amorphous InGaZnO4 of low density (5.53 g/cm³), O vacancy holding one H (charge 0; as H on metal; the missing O was bonded to 3 In and 1 Ga; nearest metals Ga at 1.9 Å, In at 2.6 Å, In at 2.6 Å, In at 3.2 Å and Ga at 3.2 Å)
functional: r²SCAN
remark: not checked against measurements; a learned potential made the glass; this form is never the stable one in HSE06
standard deviation of the complete electron paramagnetic resonance line shape from hyperfine coupling to indium, gallium and hydrogen nuclei: 461.3 mT
root-mean-square width of the entire electron spin resonance spectrum arising from indium, gallium and hydrogen hyperfine interactions (neglecting the nucleus that broadens it most): 5.1 mT
spin delocalization (participation ratio, fraction of the ~170-atom cell): 0.041

amorphous mixed oxide of indium, gallium and zinc in the atomic proportions 2:1:2, O vacancy (charge +1; the missing O was bonded to 1 In and 3 Zn; nearest metals Zn at 1.5 Å, Zn at 2.1 Å, In at 2.5 Å, Zn at 3.5 Å and Ga at 3.6 Å)
functional: LAK on r2SCAN geometries
remark: not checked against measurements; a learned potential made the glass; it may ionize in a larger cell; this form is never the stable one in HSE06
standard deviation of the complete electron paramagnetic resonance line shape from hyperfine coupling to indium, gallium and hydrogen nuclei: 30.4 mT
root-mean-square width of the entire electron spin resonance spectrum arising from indium, gallium and hydrogen hyperfine interactions (neglecting the nucleus that broadens it most): 13.9 mT
spin delocalization (participation ratio, fraction of the ~160-atom cell): 0.062

amorphous mixed oxide of indium, gallium and zinc in the atomic proportions 2:1:1, O vacancy (charge +1; the missing O was bonded to 4 In; nearest metals In at 1.9 Å, In at 2.3 Å, In at 2.5 Å, In at 2.7 Å and In at 3.6 Å)
functional: LAK on r2SCAN geometries
remark: not checked against measurements; a learned potential made the glass; this form is never the stable one in HSE06
standard deviation of the complete electron paramagnetic resonance line shape from hyperfine coupling to indium, gallium and hydrogen nuclei: 243.3 mT
root-mean-square width of the entire electron spin resonance spectrum arising from indium, gallium and hydrogen hyperfine interactions (neglecting the nucleus that broadens it most): 28.2 mT
spin delocalization (participation ratio, fraction of the ~170-atom cell): 0.054

amorphous mixed oxide of indium, gallium and zinc in the atomic proportions 3:2:1, O vacancy holding one H (charge 0; as H on metal; the missing O was bonded to 2 In, 1 Ga and 1 Zn; nearest metals Ga at 1.9 Å, In at 2.4 Å, Zn at 2.5 Å, In at 2.6 Å and In at 3.6 Å)
functional: LAK on r2SCAN geometries
remark: not checked against measurements; a learned potential made the glass; it may ionize in a larger cell; this form is never the stable one in HSE06
standard deviation of the complete electron paramagnetic resonance line shape from hyperfine coupling to indium, gallium and hydrogen nuclei: 544.7 mT
root-mean-square width of the entire electron spin resonance spectrum arising from indium, gallium and hydrogen hyperfine interactions (neglecting the nucleus that broadens it most): 9.5 mT
spin delocalization (participation ratio, fraction of the ~170-atom cell): 0.028

amorphous oxide of In and Ga in the atomic ratio 1:2, O vacancy holding one H (charge 0; as H on metal; the missing O was bonded to 2 Ga; nearest metals Ga at 1.6 Å, Ga at 1.9 Å, Ga at 2.6 Å, In at 3.2 Å and Ga at 3.5 Å)
functional: r²SCAN
remark: not checked against measurements; a learned potential made the glass; it may ionize in a larger cell; this form is never the stable one in HSE06
standard deviation of the complete electron paramagnetic resonance line shape from hyperfine coupling to indium, gallium and hydrogen nuclei: 150.4 mT
root-mean-square width of the entire electron spin resonance spectrum arising from indium, gallium and hydrogen hyperfine interactions (neglecting the nucleus that broadens it most): 14.2 mT
spin delocalization (participation ratio, fraction of the ~180-atom cell): 0.022

amorphous mixed oxide of indium, gallium and zinc in the atomic proportions 1:3:2, interstitial H (charge 0; as H on metal; nearest metals Zn at 1.9 Å, In at 2.2 Å, Ga at 2.2 Å, Ga at 3.1 Å and Ga at 3.3 Å)
functional: r²SCAN
remark: not checked against measurements; a learned potential made the glass; the structure isn't a minimum in HSE06; this form is never the stable one in HSE06
standard deviation of the complete electron paramagnetic resonance line shape from hyperfine coupling to indium, gallium and hydrogen nuclei: 29.1 mT
root-mean-square width of the entire electron spin resonance spectrum arising from indium, gallium and hydrogen hyperfine interactions (neglecting the nucleus that broadens it most): 19.0 mT
spin delocalization (participation ratio, fraction of the ~170-atom cell): 0.029

amorphous oxide of In and Zn in the atomic ratio 1:5, O vacancy (charge +1; the missing O was bonded to 4 Zn; nearest metals Zn at 1.9 Å, Zn at 1.9 Å, Zn at 2.0 Å, Zn at 2.1 Å and Zn at 3.5 Å)
functional: HSE06 on r2SCAN geometries
remark: not checked against measurements; a learned potential made the glass; it may ionize in a larger cell; this form is never the stable one in HSE06
standard deviation of the complete electron paramagnetic resonance line shape from hyperfine coupling to indium, gallium and hydrogen nuclei: 7.3 mT
root-mean-square width of the entire electron spin resonance spectrum arising from indium, gallium and hydrogen hyperfine interactions (neglecting the nucleus that broadens it most): 5.7 mT
spin delocalization (participation ratio, fraction of the ~150-atom cell): 0.088

amorphous oxide of Ga and Zn in the atomic ratio 5:1, O vacancy holding one H (charge 0; as H on metal; the missing O was bonded to 3 Ga; nearest metals Ga at 1.7 Å, Ga at 2.2 Å, Ga at 2.4 Å, Ga at 3.1 Å and Zn at 3.5 Å)
functional: HSE06 on r2SCAN geometries
remark: not checked against measurements; a learned potential made the glass; this form is never the stable one in HSE06
standard deviation of the complete electron paramagnetic resonance line shape from hyperfine coupling to indium, gallium and hydrogen nuclei: 155.8 mT
root-mean-square width of the entire electron spin resonance spectrum arising from indium, gallium and hydrogen hyperfine interactions (neglecting the nucleus that broadens it most): 7.6 mT
spin delocalization (participation ratio, fraction of the ~170-atom cell): 0.021

amorphous mixed oxide of indium, gallium and zinc in the atomic proportions 4:2:3, O vacancy (charge +1; the missing O was bonded to 1 In and 2 Ga; nearest metals Ga at 1.8 Å, In at 1.9 Å, Ga at 2.9 Å, In at 3.0 Å and Zn at 3.3 Å)
functional: LAK on r2SCAN geometries
remark: not checked against measurements; a learned potential made the glass; this form is never the stable one in HSE06
standard deviation of the complete electron paramagnetic resonance line shape from hyperfine coupling to indium, gallium and hydrogen nuclei: 280.8 mT
root-mean-square width of the entire electron spin resonance spectrum arising from indium, gallium and hydrogen hyperfine interactions (neglecting the nucleus that broadens it most): 27.3 mT
spin delocalization (participation ratio, fraction of the ~170-atom cell): 0.051

amorphous mixed oxide of indium, gallium and zinc in the atomic proportions 1:3:6, O vacancy (charge +1; the missing O was bonded to 2 Ga and 1 Zn; nearest metals Ga at 1.7 Å, Ga at 1.7 Å, Zn at 2.0 Å, Zn at 3.1 Å and Zn at 3.5 Å)
functional: LAK on r2SCAN geometries
remark: not checked against measurements; a learned potential made the glass; this form is never the stable one in HSE06
standard deviation of the complete electron paramagnetic resonance line shape from hyperfine coupling to indium, gallium and hydrogen nuclei: 111.6 mT
root-mean-square width of the entire electron spin resonance spectrum arising from indium, gallium and hydrogen hyperfine interactions (neglecting the nucleus that broadens it most): 13.1 mT
spin delocalization (participation ratio, fraction of the ~150-atom cell): 0.033

amorphous oxide of In and Zn in the atomic ratio 1:3, interstitial H (charge 0; as H on metal; nearest metals Zn at 1.6 Å, Zn at 1.7 Å, Zn at 2.8 Å, In at 2.9 Å and Zn at 3.4 Å)
functional: r²SCAN
remark: not checked against measurements; a learned potential made the glass; the structure isn't a minimum in HSE06; this form is never the stable one in HSE06
standard deviation of the complete electron paramagnetic resonance line shape from hyperfine coupling to indium, gallium and hydrogen nuclei: 9.0 mT
root-mean-square width of the entire electron spin resonance spectrum arising from indium, gallium and hydrogen hyperfine interactions (neglecting the nucleus that broadens it most): 7.0 mT
spin delocalization (participation ratio, fraction of the ~150-atom cell): 0.086

amorphous mixed oxide of indium, gallium and zinc in the atomic proportions 1:1:2, interstitial H (charge 0; with a neutral H atom or a hole on O)
functional: r²SCAN
remark: not checked against measurements; a learned potential made the glass; such forms are almost never the stable ones; some sites aren't minima in HSE06; most sites ionize in HSE06
standard deviation of the full EPR spectrum due to In, Ga and H hyperfine coupling, averaged over 10 sites: 17.3 mT
minimum standard deviation of the full EPR spectrum due to In, Ga and H hyperfine coupling among 10 sites: 11.7 mT
SD of the complete ESR hyperfine pattern from In, Ga and H (maximum of 10 sites): 23.6 mT
SD (1σ) of the rms width of the whole EPR hyperfine pattern (In, Ga and H nuclei, 10 sites): 3.8 mT